DFT results

When an O vacancy near the amorphous SiO₂/β-Ga₂O₃(010) interface (site 5.3 Å inside β-Ga₂O₃, measured from interface 1, coordinated by 3 Ga) is calculated with DFT-HSE06 (remark: one site in one model; a metastable level; this method missed its lab check; includes rebonding), the vertical level above valence band of β-Ga2O3 (charge +1 to +2) is 1.18 eV, the relaxation energy after the vertical transition from charge +1 to +2 is 2.05 eV and the 1D configuration coordinate offset ΔQ, charge states +2/+1 is 11.7 amu^½ Å.